First-principles data

GeAsF5 (space group P1); GW (G₀W₀@PBEsol); calculated bandgap energy 6.46 eV
WO2 (space group Pbcn); HSE06 hybrid DFT; calculated bandgap energy 0.00 eV
Y2PdCuAl4 (space group Amm2), (010) surface, 8.5 Å thick film; AM05; calculated bandgap energy 0.00 eV
Hf3Au5 (space group P4/mmm), (110) surface, 9.9 Å thick film; HSE06 hybrid DFT; calculated bandgap energy 0.00 eV
Au4SiGeO6 (space group P1); DFT (PBEsol) (remark: doubtful: two programs disagree under PBEsol); calculated bandgap energy 0.72 eV
Hg3ZnSe4 (space group I-42m); HSE06 hybrid DFT; calculated bandgap energy 0.35 eV
ZnAl2SiN4 (space group I-42m); DFT-LDA; calculated bandgap energy 3.23 eV
Zn6Se5Te (space group P31m); DFT-LDA; calculated bandgap energy 0.90 eV
AuSn2Sb (space group R3m); HSEsol; calculated bandgap energy 0.00 eV
Sc3RhNi2Si3 (space group Amm2); MS0; calculated bandgap energy 0.00 eV
NiCu2Al2, (010) surface slab, thickness ≈ 7 Å, indexed as {001} in the underlying tetragonal cell, Ga substituted for the outermost Al; DFT (PBEsol); calculated bandgap energy 0.00 eV
HfZrSe4 (space group P2/m); HSE06+D3(BJ); calculated bandgap energy 0.64 eV